Calculated properties

crystal; symmetry; case; method; remark; result
ζ-niobium(V) oxide; -; W_{Nb} center; HSE06 hybrid DFT; "spin-orbit coupling matters here, and is left out; less sure for a partly filled d or f shell; a lower state may be missing; the host's gap is unsure"; (+1/0) level's depth below the conduction band minimum 0.48 eV
wurtzite AlN; P63mc; Sc on Al's site next to interstitial H, net spin 0 μB at charge +1 and 1 μB at charge 0, in a metastable form at charge +1; HSE06 + one-dimensional multiphonon theory; "one charge is never the lowest (negative U); the carrier moves to other atoms on the way, and a lower barrier may exist; one vibration describes it poorly; other routes probably dominate; such values missed their lab check badly, and real capture can be far faster"; "direct nonradiative multiphonon electron capture cross section at T = 300 K, initial charge state +1 1.3e-17 cm²; direct nonradiative multiphonon electron capture cross section at T = 150 K, initial charge state +1 2.5e-17 cm²; direct nonradiative multiphonon electron capture cross section at T = 450 K, initial charge state +1 8.5e-18 cm²; nonradiative electron capture coefficient at 300 K, direct multiphonon emission, for a center initially in charge state +1 2.7e-10 cm³/s; apparent activation energy for thermally activated electron capture, from σn(T) near 300 K, capture at charge +1 -0.03 eV"
Al(CH3)3 adsorbed on Al/Sc-terminated Al3Sc(111) precovered with 3.0 (Cp) per nm²; -; 2.03 nm² cell; rev-vdW-DF2; "the surface itself rearranges; may include a further rebuilding of the surface"; max. Al-C bond length (adsorbate) 1.98 Å
alpha-Al2O3; R-3c; C on Al's site, charge -1, no free-carrier scattering, 1e20 defects/cm³, averaged over directions; PBEsol (partly with r2SCAN force constants) + T-matrix and Boltzmann transport; the same calculation in r2SCAN missed its lab check on dopants that give free carriers; lattice thermal conductivity at 300 K with defect scattering from the mass difference only 35.7 W/m·K
amorphous In-Ga-Zn oxide (In:Ga:Zn = 2:3:1); -; O atom (bonded to 1 In and 2 Ga at 1.83 to 2.16 Å), defect-free, quenched sample 5; r2SCAN meta-GGA; "such values missed their lab check; a learned potential made the glass"; "oxygen-17 quadrupolar coupling C_Q 4.52 MHz; asymmetry ηQ of the quadrupole coupling tensor 0.34"
monoclinic ZrO2; P21/c; Mg on Zr's site next to Ta on Zr's site, charge -2, spin 1/2, about C1 symmetry, nucleus: Zr with 7 O at 2.06 to 2.28 Å, 3.45 Å from the atom with the most spin; DD-PBE0 on HSE06 geometries; not checked against measurements; ⁹¹Zr nuclear quadrupole coupling constant (NQCC) -23.3 MHz
Cu2O(111) (clean surface); -; "C atom (in C8H21N2Si; bonded to 3 H and C; one of 4 alike) of reacted SiH2(NEt2)2 (split into C8H21N2Si (on Cu and O) and H (on Cu)), coverage 0.81 per nm²"; PBEsol ΔSCF on r2SCAN+rVV10 geometries; "not checked against measurements; another termination may be more stable; the surface is metastable, as it has a lower form; includes a rearrangement of the slab; other products may be lower"; ΔBE(C 1s) relative to the C bonded to 3 H and C in gaseous bis(diethylamino)silane 0.26 eV
HfSiO4; I41/amd; Ge on Hf's site, charge +1, spin 1/2, about C1 symmetry, nucleus: Si with 4 O at 1.57 to 1.67 Å, 1.67 Å from the atom with the most spin; r2SCAN on HSE06 geometries; -; net spin within the atom's Voronoi cell -0.015 electrons
tungsten disilicide (WSi2); I4/mmm; Pd_{i} migration; r2SCAN meta-GGA; "not checked against measurements; may not be converged with the cell's size"; solution energy at the highest saddle point, relative to bulk Pd 7.76 eV
silicon-rich amorphous SiN:H network in which H makes up 13% of the atoms (Si52N56H16 cell); -; reaction Si-Si + NH3 → Si-NH2 + H-Si of one molecule with one Si-Si bond, at one 2.36 Å bond picked as typical, with the attacked Si bonded to 1 H, 2 N and 1 Si, and the leaving Si to 3 N and 1 Si at angles of 104°, 107° and 116° to the bond; r2SCAN+rVV10; "this method missed its lab check on reaction energies; the glass is a bond-switching model"; reaction energy ΔE referenced to the isolated molecule and the bare glass, negative if favorable 0.50 eV
the reaction TiF2* + H* → TiF* + HF* on Si/Ti-terminated C54-TiSi2(131) (axes a < b < c); -; -; harmonic transition-state theory on RPBE//rev-vdW-DF2; -; "log10 of the forward rate coefficient in s⁻¹ per surface site at 200 °C, for unit coverages of the reactants -14.1; log10 of the forward rate coefficient in s⁻¹ per surface site at 300 °C, for unit coverages of the reactants -9.3; log10 of the forward rate coefficient in s⁻¹ per surface site at 400 °C, for unit coverages of the reactants -5.9; log₁₀(k_−1/s⁻¹), reverse step, per site with θ = 1 for each reacting adsorbate, T = 300 °C 9.7"
N2H4* dissociation to 2 NH2* on Ir(111) with 1.2 ethylcyclopentadienyl (EtCp) per nm²; -; 1.61 nm² cell; rev-vdW-DF2; "this method missed its lab check on clean surfaces' barriers; the clean surface's cell may differ in width"; ΔEa,app (covered − clean), with gas-phase reference states 0.44 eV
adsorbate-free Rh(111); -; "band of the antisymmetric Rh-O stretch of O bonded to C and three Rh (mixed with the skeletal bend at Rh bonded to O and 9 Rh; the lower in wavenumber of 2 such; one mode per cell) at the reacting site before the step OMe* + H* → MeOH (earlier: MeOH dissociates at a bond to H), 1.0 nm² cell"; r2SCAN+rVV10; -; "mean length of the bonds involved in the stretch 2.134 Å; Cartesian harmonic force constant k coupling the two atoms along their bond 4.3 eV/Å²; weight of the assigned motion in the band 62 %"
gaseous PtF(acac); -; name: (acetylacetonato)fluoroplatinum; binary-encounter-Bethe (BEB) theory on Hartree-Fock orbitals with an ωB97M-V threshold; not checked against measurements; "peak value of the total electron ionisation cross-section Q_ion 19.5 Å²; E(σ_max) for electron-impact ionization 88 eV"
a Si dangling bond (backed by three N) with added NH2 near the interface of Si3N4 on the polar faces of GaN; -; 5.1 Å into the amorphous Si3N4 from interface 2, the N face, (000-1), of GaN against Si3N4; HSE06 hybrid DFT; "one site in one model; the site was built around H, so may be tight; a lower structure may be missing; not checked against measurements"; "E_bind (>0 = bound) relative to free NH2•, charge 0 before and after 4.18 eV; binding energy relative to the gas-phase NH2 radical (positive when bound), Fermi energy at the VBM of GaN 2.59 eV; binding energy (positive if bound) relative to a free NH2 radical, Fermi level at mid-gap of GaN 4.18 eV; ΔEb (positive if bound) relative to a free NH2 radical for EF = E_CBM(GaN) 3.89 eV"
amorphous Ga-Zn oxide (Ga:Zn = 1:1); -; Ga atom (bonded to 4 O at 1.82 to 1.88 Å) (the highest in coupling of 3 such), defect-free, quenched sample 4; r2SCAN meta-GGA; "such values missed their lab check; a learned potential made the glass"; "NQCC C_Q for Ga-71 13.5 MHz; asymmetry ηQ of the quadrupole coupling tensor 0.87"